Formula  System  Theory  Remark  Reaction energy (to the separated products) [eV]
hydroxylated α-Al$_2$O$_3$(0001) surface (15.3 bridging OH nm⁻²)  reaction O-H* + O-Si(SiCl3)Cl2* → (O)2Si(SiCl3)Cl* + HCl (later ligand exchange; following O-H* + Si2Cl6 → O-Si(SiCl3)Cl2* + HCl; the grafted Si is bonded to one O and two OH of the surface; SiCl3 = trichlorosilyl), 1.37 nm² cell  rev-vdW-DF2//r2SCAN+rVV10  not checked against measurements; other bonds change too  0.88